the study of doping limits (r2SCAN, against HSE06's band edges) predicts that RbTaB2O6 (Pmn21) has an n-type doping limit below the conduction band minimum of 0.24 eV.

the study of doping limits (r2SCAN, against HSE06's band edges) gives BeZnSn2As4 (I-4) an n-type doping limit below the conduction band minimum of 0.05 eV and a p-type doping limit above the VBM of -0.27 eV.

the study of doping limits (r2SCAN, against HSE06's band edges) predicts that BaSi7P10 (P1) has an n-type doping limit below the conduction band minimum of -0.66 eV, a p-type doping limit above the VBM of 0.10 eV and a doping limit (lesser of n-type and p-type) of -0.66 eV.

the study of doping limits (r2SCAN, against HSE06's band edges) predicts that Ga4SiC4 (P63mc) has an n-type doping limit below the conduction band minimum of 1.16 eV and a p-type doping limit above the VBM of 1.08 eV.

the study of doping limits (r2SCAN, against HSE06's band edges) predicts that CuBe2GaTe4 (I-42m) has an n-type doping limit below the conduction band minimum of 0.75 eV, a p-type doping limit above the VBM of 0.01 eV and a doping limit (lesser of n-type and p-type) of 0.01 eV.

the study of doping limits (r2SCAN+rVV10, against HSE06's band edges) gives Cu2HgSiTe3Se (Cm) an n-type doping limit below the conduction band minimum of 0.30 eV, a p-type doping limit above the VBM of -0.16 eV and a higher of the two doping limits, each measured into the gap from its band edge of 0.30 eV.

the study of doping limits (r2SCAN, against HSE06's band edges) predicts that AgHg2GaSe4 (I-42m) has an n-type doping limit below the conduction band minimum of -0.49 eV and a p-type doping limit above the VBM of 0.37 eV.

the study of doping limits (r2SCAN, against HSE06's band edges) predicts that Zn2VN3 (Cmc21) has an n-type doping limit below the conduction band minimum of -0.44 eV, a p-type doping limit above the VBM of 1.07 eV and a higher of the two doping limits, each measured into the gap from its band edge of 1.07 eV.

the study of doping limits (r2SCAN+rVV10, against HSE06's band edges) gives CaTe3O8 (C2/c) an n-type doping limit below the conduction band minimum of 0.81 eV and a p-type doping limit above the VBM of 0.73 eV.

the study of doping limits (r2SCAN+rVV10, against HSE06's band edges) gives KSbP2S6 (P21) an n-type doping limit below the conduction band minimum of 0.92 eV and a p-type doping limit above the VBM of 0.79 eV.

the study of doping limits (r2SCAN, against HSE06's band edges) predicts that alpha-samarium sesquisulfide has an n-type doping limit below the conduction band minimum of -1.66 eV and a p-type doping limit above the VBM of 0.13 eV.

the study of doping limits (r2SCAN, against HSE06's band edges) gives MgGeAs2 (magnesium germanium diarsenide) (I-42d) an n-type doping limit below the conduction band minimum of 0.10 eV and a p-type doping limit above the VBM of 0.15 eV.

the study of doping limits (r2SCAN+rVV10, against HSE06's band edges) predicts that Ag2SiS3 (P21/c) has an n-type doping limit below the conduction band minimum of 1.05 eV, a p-type doping limit above the VBM of 0.32 eV and a higher of the two doping limits, each measured into the gap from its band edge of 1.05 eV.

the study of doping limits (r2SCAN+rVV10, against HSE06's band edges) predicts that BaGa2As2 (P21/c) has an n-type doping limit below the conduction band minimum of 0.26 eV and a p-type doping limit above the VBM of -0.47 eV.

the study of doping limits (r2SCAN, against HSE06's band edges) gives orthorhombic distrontium germanide an n-type doping limit below the conduction band minimum of -0.603 eV and a p-type doping limit above the VBM of -0.30 eV.

the study of doping limits (r2SCAN+rVV10, against HSE06's band edges) gives wurtzite cadmium(II) selenide an n-type doping limit below the conduction band minimum of -0.86 eV and a p-type doping limit above the VBM of -0.22 eV.

the study of doping limits (r2SCAN+rVV10, against HSE06's band edges) predicts that stannite-type Cu2HgSnTe4 has an n-type doping limit below the conduction band minimum of -0.01 eV and a p-type doping limit above the VBM of -0.08 eV.

the study of doping limits (r2SCAN, against HSE06's band edges) gives Cu6TaNbTe8 (P-4m2) an n-type doping limit below the conduction band minimum of 0.14 eV, a p-type doping limit above the VBM of -0.31 eV and a doping limit (lesser of n-type and p-type) of -0.31 eV.

the study of doping limits (r2SCAN, against HSE06's band edges) predicts that RbCu2TaTe4 (Ama2) has an n-type doping limit below the conduction band minimum of 0.38 eV, a p-type doping limit above the VBM of -0.37 eV and a doping limit (lesser of n-type and p-type) of -0.37 eV.

the study of doping limits (r2SCAN+rVV10, against HSE06's band edges) predicts that Al2S3 (dialuminum trisulfide) (R-3c) has an n-type doping limit below the conduction band minimum of 0.17 eV and a p-type doping limit above the VBM of 0.48 eV.

the study of doping limits (r2SCAN+rVV10, against HSE06's band edges) predicts that ScSbTe3 (Pnma) has an n-type doping limit below the conduction band minimum of 0.24 eV, a p-type doping limit above the VBM of -0.21 eV and a doping limit (lesser of n-type and p-type) of -0.21 eV.

the study of doping limits (r2SCAN, against HSE06's band edges) gives MgZn2Te3 (Cc) an n-type doping limit below the conduction band minimum of 0.38 eV, a p-type doping limit above the VBM of -0.23 eV and a doping limit (lesser of n-type and p-type) of -0.23 eV.

the study of doping limits (r2SCAN+rVV10, against HSE06's band edges) gives Ag2GaAlS4 (I-4) an n-type doping limit below the conduction band minimum of 0.97 eV and a p-type doping limit above the VBM of -0.04 eV.

the study of doping limits (r2SCAN, against HSE06's band edges) gives MgZn2BeO4 (I-42m) an n-type doping limit below the conduction band minimum of -0.48 eV, a p-type doping limit above the VBM of 0.53 eV and a doping limit (lesser of n-type and p-type) of -0.48 eV.